BaFe2PAs (I4mm), -3% biaxial strain in the (110) plane / SCAN / density of electronic states g(E) within roughly 0.2 eV on either side of the Fermi level: 0.524 states/eV per atom / strain energy per atom: 22.30 meV atom⁻¹ / average in-plane normal stress (+ tensile, − compressive): -6.662 GPa
trigonal TiSiC$_2$ (No. 156), -1% uniaxial deformation along [0001] / PBE / volume per atom: 11.8 Å^3/atom
CuAu-ordered Al$_{0.5}$Ga$_{0.5}$N / r2SCAN+D3(BJ) / volume per atom: 10.8 Å^3/atom
monoclinic BaSb$_2$ (No. 11), (001)-plane biaxial strain: +3% / PET-OMat-S (machine-learned potential) / volume per atom: 37.0 Å^3/atom
orthorhombic Zr$_4$Cu$_4$HgGe (No. 65), (010)-plane biaxial strain: +1% / PBE / density of electronic states g(E) within roughly 0.2 eV on either side of the Fermi level: 0.805 states/eV per atom
cubic MnRh$_2$Lu (No. 225) / vdW-DF-C09 / calculated band gap: 0.00 eV
Si2GeO6 (C222), -2% biaxial strain in the (001) plane / LDA / longest Si–X distance (X = first-shell neighbor): 1.609 Å / out-of-plane strain ε$_⊥$ for the (001) orientation: 2.461 %
orthorhombic In$_2$Al$_2$P$_3$Sb (No. 38), Ima2-ordered / PBEsol / volume per atom: 24.8 Å^3/atom
monoclinic Ge$_2$BiSb$_3$Te$_8$ (No. 6), (001)-plane biaxial strain: +1.5% / HSE06@PBE (remark: doubtful: the k-points may have missed a band edge, or a crossing of bands) / calculated band gap: 0.41 eV
monoclinic Co$_3$IrSiGe (No. 6) / PBE / Ir-site bond length averaged over the 13 nearest neighbours: 2.647 Å
orthorhombic TiTeO$_4$ (No. 65) / PBE / calculated band gap: 0.79 eV
monoclinic Al$_2$SiGeO$_7$ (No. 8) / AM05 (remark: doubtful: it includes the strain energy of another functional's geometry) / ΔH$_f$: -2.49 eV/atom